DFT results

1. InWO (P-1): r2SCAN+rVV10 magnetic moment 0.00 μB/atom